SrRu₂GeAs (space group #107), neutral V_As defect, 25-atom cell | rev-vdW-DF2 | density of states within about 0.4 eV of the Fermi level: 0.561 states/eV per atom
Ca₂MgCoRh (space group #15) | r²SCAN (remark: doubtful) | formation energy: -0.13 eV/atom
matlockite-type BaFI, (100)-oriented surface, 11.5 Å film | SevenNet-0 (machine-learned potential) | surface energy: 0.29 J/m2
KNaMnH₆ (space group #216) | vdW-DF-cx+SOC | computed band gap: 2.20 eV
PdAuBi₆ (space group #148), (112̄0)-oriented surface, 10.5 Å film | HISS | computed band gap: 0.00 eV
Heusler TmAg₂In, (110)-oriented surface, 9.7 Å film | GGA-PBEsol | mean distance to the nearest neighbour: 2.921 Å | distance between the film's outermost nuclei: 8.086 Å | shortest distance between two atoms: 2.886 Å
Fe5GaAl2 (space group I4/mmm), neutral Fe vacancy (next to 4 Al, 2 Fe and 2 Ga), 32-atom cell, from the pure elements | HSE (remark: doubtful: it includes the strain energy of another functional's geometry) | formation energy: -0.76 eV
Cd₂Zn₃S₂Se₃ (space group #160) | BEEF-vdW (remark: doubtful: it includes the strain energy of another functional's geometry) | formation energy: -0.69 eV/atom
Ga₆AlN₇ (space group #8), neutral Nᵢ defect, 28-atom cell | GGA-PBEsol | computed gap between filled and empty levels: 0.393 eV
Ga₇N₃As₄ (space group #146) | r²SCAN | computed band gap: 0.80 eV
YAgSi (space group #62), (010)-oriented surface, 8.3 Å film | r²SCAN | surface energy: 1.53 J/m2
BeAg₂SnS₄ (space group #121), Si_Sn defect, 1 in 4 | GGA-PBEsol | substitution energy: -0.59 eV
HfZrO₄ (space group #109), neutral Cuᵢ defect, 24-atom cell | DSH | computed widest gap near the Fermi level: 4.220 eV | computed gap between filled and empty levels: 1.506 eV | net spin moment of the cell: 1 μB | largest spin moment on one atom: 0.139 μB
NiAs-type SnCu, rhenium replacing tin, 1 in 16 | GGA-PBEsol | density of states within about 0.4 eV of the Fermi level: 0.416 states/eV per atom
KAl₂NbO₆ (space group #15) | GGA-PBEsol (remark: without LO-TO splitting) | highest zone-center phonon: 921 cm-1
RhAg2Au6 (space group Immm) | r²SCAN | volume: 17.0 Å³/atom
VNi₂Zn (space group #123) | r²SCAN | lattice constant a: 2.565 Å | lattice constant c: 7.040 Å | density: 8.380 g/cm³ | mean distance to the nearest neighbour: 2.524 Å | shortest distance between two atoms: 2.521 Å
NaCuMnSe2 (space group Cm), Ag substituting for Cu, 1 in 6 | r²SCAN | lattice constant a: 7.140 Å | lattice constant b: 4.129 Å | lattice constant c: 7.159 Å | mean distance from the doped site to its 7 nearest neighbours: 2.836 Å | change in volume per atom: 1.635 %
LaCu₂Au (space group #63) | HSE | density of states within about 0.4 eV of the Fermi level: 0.433 states/eV per atom | highest zone-centre vibration of the computed cell: 167.1 cm⁻¹ | energy of mixing from LaAu3 and LaCu3 in the P63/mmc structure: -44.18 meV/atom
PdPtNi₂Si₄ (space group #6) | OFR2 | formation energy: -0.54 eV/atom
bct Sn (space group I4/mmm), (001) surface, 11.8 Å film | r²SCAN | work function: 4.20 eV [measured: Sn (phase not stated): work function 4.42 eV (relatively uncertain value, contact potential difference)]
MgAgCl₃ (space group #148), (112̄0)-oriented surface, 13.0 Å film | r2SCAN+D4 | ionization potential: 7.24 eV
NbNiAl₂ (space group #119), (100)-oriented surface, 7.5 Å film | r²SCAN | computed band gap: 0.00 eV
CsInBr₃ (space group #2), (001)-oriented surface, 8.7 Å film | GGA-PBEsol | electron affinity: 2.99 eV
Hf₂Nb₂CN₃ (space group #10), (110)-oriented surface, 8.0 Å film | PET-OMat-S (machine-learned potential) | surface energy: 1.64 J/m2
CoAsS (space group #198), Se_As defect, 1 in 8 | r²SCAN | lattice constant a: 5.568 Å | mean distance from the doped site to its 4 nearest neighbours: 2.344 Å | change in volume per atom: 0.570 %
wurtzite InP, Ru_In defect, 1 in 24 | HSE (remark: doubtful: it includes the strain energy of another functional's geometry) | substitution energy: 2.00 eV
BaZrIr (space group #129), (100)-oriented surface, 14.0 Å film | HSE | work function: 2.62 eV
Pd₈GaGe₂ (space group #71), Cd_Pd defect (next to 2 Ga, 2 Ge and 7 Pd), 12.5% Cd | TM | density of states within about 0.4 eV of the Fermi level: 0.297 states/eV per atom
Ag₂CuSnS₄ (space group #82), Al_Sn defect, 1 in 4 | r²SCAN | substitution energy: -1.27 eV
Ti₅Ru₄Al (space group #123), neutral Ti_Al defect, 40-atom cell | SG4 | density of states within about 0.4 eV of the Fermi level: 0.475 states/eV per atom
CaPdAgZn (space group #160), (112̄0)-oriented surface, 4.4 Å film | HSE | computed band gap: 0.00 eV